Calculated properties

amorphous In-Ga oxide (In:Ga = 3:1), Ga atom (bonded to 4 O; to 6 O without the defect; 2.98 Å from the defect) at interstitial H (charge -1; as H on metal; nearest metals In at 1.7 Å, In at 2.1 Å, In at 2.9 Å, Ga at 3.0 Å and In at 3.6 Å) | HSE06 on r2SCAN geometries (remark: such values missed their lab check; a learned potential made the glass; usually not the lowest form at this charge; includes a lasting rearrangement of the glass) | ⁷¹Ga quadrupolar coupling constant C_Q -26.1 MHz
Si-H bond of SiH₂(SiH₃)-H, a model cluster for silicon, oxidized by aqueous H₂O₂ in the presence of NH₃, microsolvated by 3 additional waters, 1 M etchant with its components preassociated, oxidation via a stepwise route | ωB97M-V/SMD//B3LYP-D4 (remark: this method missed its lab check) | ΔG of the reactant complex vs. separated reactants (25 °C) 28.3 kJ mol⁻¹ | G_rel of the 1st TS (forming Si–O bond, 25 °C, zero at separated reactants) 63.7 kJ mol⁻¹ | Gibbs free energy of the intermediate (adduct) relative to the separated reactants at 25 °C 57.7 kJ mol⁻¹ | free energy of the second transition state (formation of the H-O bond with cleavage of the Si-H and O-O bonds) with respect to the isolated reactants at 25 °C 112.7 kJ mol⁻¹ | free energy of the product complex with respect to the isolated reactants at 25 °C -388.0 kJ mol⁻¹
the reaction NiO(iPr-dad)* → Ni(iPr-dad)* + O* on Ni(111), iPr-dad: 1,4-diisopropyl-1,4-diazabutadiene | harmonic transition-state theory on optB88-vdW//rev-vdW-DF2 (remark: the same calculation in rev-vdW-DF2 missed its lab check on barriers; the saddle has no imaginary mode on a rigid slab) | log10 k_f(200 °C) in s⁻¹ 8.1 | log10 k_f(300 °C) in s⁻¹ 8.9 | log10 k_f(400 °C) in s⁻¹ 9.5 | log10 of the reverse reaction rate per site in s⁻¹ at unit coverages and 300 °C 11.2
the reaction SiH2I2* → SiH2I* + I* on Co/Si-terminated CoSi(100) precovered with 8.5 Cl per nm², 1.17 nm² cell | RPBE//rev-vdW-DF2 (remark: the saddle has no imaginary mode on a rigid slab; the surface itself rearranges; the layer rearranges into a higher form than its reference, and a lower one may exist; the barrier may be too low, as DFT didn't follow the whole path; it binds differently on the clean surface) | ΔE_a,app (covered − clean), with gas-phase reference states 5.12 eV
niobium carbide in Fm-3m, vacancy-assisted vanadium migration, replacing niobium, with a niobium-site vacancy as its partner | r2SCAN | QTAIM charge of V in the ground-state configuration 1.54 e | V magnetic moment in the lowest-energy configuration 0.94 Bohr magnetons | ΔV_rel (ground state) -6.5 Å3 | shortest V-C distance in the lowest-energy state 2.16 Å
Mo(N(CH3)2)4 adsorbed on Mo(321) precovered with 10.8 NH per nm², surface cell area 1.67 nm² | optB88-vdW//rev-vdW-DF2 (remark: the same calculation in rev-vdW-DF2 missed its lab check on clean surfaces; an adsorbed state may be short-lived; it binds differently on the clean surface) | change in adsorption energy relative to the clean surface (positive = weaker binding) 3.37 eV
wurtzite gallium nitride, B–Ca complex (B(Ga)–Ca(Ga)), charge 0, spin 1/2, about Cs symmetry, nucleus: Ga with 4 N at 1.88 to 1.96 Å, 1.96 Å from the atom with the most spin, mean of 2 alike | DD-PBE0 on HSE06 geometries | e²qQ/h for ⁶⁹Ga 19.0 MHz | N↑ − N↓ in the atom's Voronoi cell -0.004 electrons
a-GaZnO (Ga:Zn = 1:5), O atom (bonded to 4 Zn at 1.91 to 2.03 Å), pristine structure from quench run 3 | LAK on r2SCAN geometries (remark: such values missed their lab check; a learned potential made the glass; the sign means little, as η is near 1) | ¹⁷O NMR quadrupolar coupling parameter C_Q 2.07 MHz
hydroxylated monoclinic HfO₂(-111), with 2.3 terminal OH, 2.3 bridging OH and 2.3 H₂O per nm², reaction O-H* + Hf(NEtMe)4 → O-Hf(NEtMe)3* + HNEtMe (first ligand exchange), 1.31 nm² supercell | r2SCAN+rVV10 (remark: other bonds change too) | ZPE correction to the activation energy relative to the adsorbed state -0.05 eV | ΔE_ZPE of reaction, separated products minus separated reactants -0.01 eV
ligand redistribution SiHCl(CH₃)₂(g) + SiH₄(g) → SiH₂ClCH₃(g) + SiH₃CH₃(g) | CCSD(T)//ωB97X-D3(BJ) (remark: not checked against measurements) | ΔH_rxn at 298 K 11.7 kJ mol⁻¹
orthorhombic Hf0.5Zr0.5O2 between TiN(111) electrodes, O atom (bonded to 2 Ti at 2.14 to 2.33 Å and 3 Zr at 2.22 to 2.37 Å; 2.4 Å from the defect's centre; 1.5 Å outside the electrode's outer plane that the polarization points towards) at a Ti vacancy (in the electrode's outer plane that the polarization points towards) in a stack | PBEsol ΔSCF on r2SCAN geometries (remark: atoms' shifts narrowly missed their lab check; one small model of the interface; atoms move off their sites; the stack's own moments are left out; the oxide's binding energies are probably too high) | Fermi-level-referenced O 1s binding energy (calibrated with one measured line) 531.41 eV
4H-SiC(0001), with one OH on each top Si atom, C atom (bonded to 3 H and Al; one of 3 alike) of intact adsorbed AlMe3, coverage 1.02 per nm² | PBEsol ΔSCF on r2SCAN+rVV10 geometries (remark: its lab check passed, but had no case like this; an idealized termination) | binding energy E_b of the carbon 1s level with respect to the vacuum level of the surface without adsorbates (calibrated to one measured line) 287.69 eV | C 1s CLS relative to the substrate component -0.17 eV
cation-codoped polar orthorhombic ZrO₂ containing La (6.25% of cation sites) and Nb (6.25% of cation sites), (001) film, 0% biaxial strain, one Zr₂₈La₂Nb₂O₆₄ SQS, lowest-barrier unconstrained switching path found, 32 f.u. | LDA (remark: not checked against measurements) | switching barrier E_b 15.7 meV per formula unit
aluminum antimonide in F-43m, antimony recoil atom, E_PKA = 13.1 eV, single run, coordination 4 Al, 144-atom box, 0 K, recoil angle ≈3° to [100] and 52° to a PKA-to-neighbor bond vector, impact parameter b = 2.0 Å for Al 4.7 Å ahead | r2SCAN molecular dynamics | PE at 7.68 fs, referenced to the perfect lattice 0.52 eV | PE at 10.2 fs, referenced to the perfect lattice 0.88 eV | PE at 15.37 fs, referenced to the perfect lattice 1.70 eV | PE at 23.57 fs, referenced to the perfect lattice 2.83 eV | PE at 35.59 fs, referenced to the perfect lattice 4.05 eV | PE at 52.68 fs, referenced to the perfect lattice 6.16 eV
gas-phase ligand exchange Ir(acac)(cod) + TiCl4 → Ir(cod)Cl + Ti(acac)Cl3, acac: acetylacetonate, cod: 1,5-cyclooctadiene | transition-state theory with Eckart tunneling on ωB97M-V//ωB97X-D3(BJ) (remark: not checked against measurements; overstated, as the saddle lies below the reactants) | base-10 logarithm of the high-pressure-limit probability of reaction per collision at 100 °C -6.1 | base-10 logarithm of the high-pressure-limit probability of reaction per collision at 200 °C -6.2 | base-10 logarithm of the high-pressure-limit probability of reaction per collision at 300 °C -6.2 | base-10 logarithm of the high-pressure-limit probability of reaction per collision at 400 °C -6.2
gaseous CrO2(OiPr)2, name: diisopropoxodioxochromium | G0W0@ωB97X-D3(BJ)//ωB97X-D3(BJ) (remark: not checked against measurements) | binding energy of occupied level 19 counted down from the HOMO, degenerate levels counted once 24.8 eV | binding energy of occupied level 20 counted down from the HOMO, degenerate levels counted once 28.4 eV | binding energy of occupied level 21 counted down from the HOMO, degenerate levels counted once 30.7 eV